{"compound": "γ-brass Ni2Zn11", "method": "GGA-PBEsol", "calculated energy band gap [eV]": 0.00}
{"compound": "BaAs2", "space_group": "Pc, #7", "method": "r²SCAN+rVV10", "density ρ [g/cm3]": 5.40, "energy above the convex hull of competing phases [meV/atom]": -3, "cohesive energy per atom [eV atom⁻¹]": 3.77}
{"compound": "Na2Pd3O4", "space_group": "Immm, #71", "method": "r²SCAN", "magnetic moment per atom [μB per atom]": 0.00}
{"compound": "Ag2InBS4", "space_group": "I-4, #82", "method": "HSE", "calculated smallest direct gap [eV]": 2.41, "density ρ [g/cm3]": 4.81, "energy above the convex hull of competing phases [meV/atom]": 32}